[r2SCAN with a full core hole] amorphous InGaZnO4 of low density (5.53 g/cm³), O atom (neighbours Ga at 1.84 Å (which has 4 O), Zn at 1.98 Å (4 O), In at 2.17 Å (5 O), Ga at 2.27 Å (5 O)), defect-free, quenched sample 1, 1 eV broadening, energy scale calibrated to ZnO's measured peak (remark: not checked against measurements; a learned potential made the glass): σ_peak (O K-edge absorption, 1st of 3 peaks) = 1.19 Mb, O K-edge XANES peak height (absolute cross section, 2nd of 3 peaks) = 0.59 Mb, O K-edge absorption cross section at the 3rd of 3 peaks = 0.64 Mb